Computed values

Calculations on PbSi5 in Fmm2 with TASK yield a DOS near EF (about ±0.4 eV) of 0.063 states/eV per atom.

With M06-SX, we obtain for ZnAs2F12 in P-1 (under 6 GPa) a computed minimum direct band gap of 7.996 eV.

Calculations on PbLaCsF6 in P31c (P3 atomic arrangement with 100% mixed pairs) with DFT (PBEsol) yield an effective mass of electrons of 2.47 m_0.

Calculations on AlMo3Nb3V in R3 with DFT (r2SCAN) yield a crystal density of 8.270 g cm⁻³, a mean nearest-neighbor separation of 2.572 Å, an a-axis length of 7.152 Å, a lattice constant c of 8.764 Å and a mean bond length between the V site and its 12 nearest neighbours of 2.819 Å.

With DFT-LDA, we obtain for Mo4Hf3N7 in C2/m a computed band gap of 0.00 eV.

With MS1, we obtain for Nb2WMo in Fm-3m a DOS near EF (about ±0.2 eV) of 0.564 states/eV per atom and an average vF of 8.403 10⁵ m/s.

Calculations on PbZrO3 in R-3c (+4.5% shear strain between [1-100] and [0001]) with DFT-LDA yield a computed band gap of 2.29 eV.

With SG4, we obtain for TiTaSi3C5 in Cm (uniaxial [001] strain of +2%) a DOS near EF (about ±0.2 eV) of 0.175 states/eV per atom.

Calculations on MnCu4ZnAlGa in P4/mmm with MACE-MPA-0 (machine-learned potential) yield a wavenumber of the lowest-lying optical phonon at the Brillouin zone centre (negative if imaginary) of 96.07 1/cm.

Calculations on PbCu3 in R-3m with DFT (r2SCAN) yield a DOS near EF (about ±0.4 eV) of 0.294 states/eV per atom and an energy relative to the Pmmn phase of -25.87 meV atom⁻¹.

Calculations on SnPbHgMgTe4 in P2/m with BEEF-vdW (remark: doubtful: it includes the strain energy of another functional's geometry) yield an enthalpy of formation of -0.31 eV atom⁻¹.

With DFT (PBEsol), we obtain for Rh3IrMo8Nb4 in Cm (under biaxial strain of -3% in the (001) plane) an average volume per atom of 14.9 Å³ per atom.

With PBEsol+D3(BJ), we obtain for CdSe in R-3m (on the lattice of CdTe) a computed minimum direct band gap of 0.753 eV. Measurements on unstrained CdSe (P63mc) find a band gap of 1.7 eV (300 K).

With r2SCAN+rVV10, we obtain for Ga2Ni4CdMg in Cmmm (lattice fixed to that of MgCdPt4Ga2) a DOS near EF (about ±0.2 eV) of 0.529 states/eV per atom.

Calculations on GeSi5C5Sn in Pmm2 with r2SCAN+rVV10 yield an average volume per atom of 12.6 Å³ per atom.

Calculations on RhSb2 in P21/c (-1.2% uniaxial strain along [100]) with N12 yield a ΔE vs. the undeformed cell of 1.421 meV atom⁻¹ and a uniaxial normal stress (compression negative) of -1.659 GPa.

Calculations on Al2TeO6 in P-31m (+3% biaxial strain parallel to (11-20), zero out-of-plane strain) with DFT-LDA (remark: doubtful) yield a harmonic mean of the directional hole effective masses of 0.798 m_0.

With DFT (PBEsol), we obtain for Ti2SC MAX phase a DOS near EF (about ±0.2 eV) of 0.244 states/eV per atom.

Calculations on NiFeCaSi2 in I-4m2 (under biaxial strain of -2% in the (001) plane) with r2SCAN-L yield a DOS near EF (about ±0.2 eV) of 0.416 states/eV per atom, a ΔE vs. the undeformed cell of 10.04 meV atom⁻¹ and a mean biaxial stress (tension positive) of -5.295 GPa.

Calculations on RhCa2 in I4/mcm with hybrid DFT (HSE06) yield a computed band gap of 0.00 eV.

Calculations on HfCu2Sr2Se5 in C2/m with PET-OMat-S (machine-learned potential) yield a bulk modulus B0 of 46 GPa.

Calculations on alumina in P63/mmc with MACE-MPA-0+D3(BJ) (machine-learned potential) yield a bulk modulus B0 of 225 GPa. In the lab, Al2O3 (phase not stated) shows a bulk modulus of 252.5 GPa (isothermal).

Calculations on Ca2AsI in P3m1 with DFT-LDA yield a harmonic mean of the directional hole effective masses of 0.981 m_0.

Calculations on GaCo4 in I4/m (under biaxial strain of -1.2% in the (001) plane) with DFT (PBEsol) yield a ΔE vs. the undeformed cell of 2.291 meV atom⁻¹ and a mean biaxial stress (tension positive) of -2.924 GPa.